First-principles data

Formula, Space group, Method, Remark, Result
ZrNb2Mo3, P4/mmm, DFT-PBEsol, without LO-TO splitting, top optical phonon 246 cm-1
Ca2Cu4S3Se, #8, DFT-r2SCAN, -, volume 17.7 Å³/atom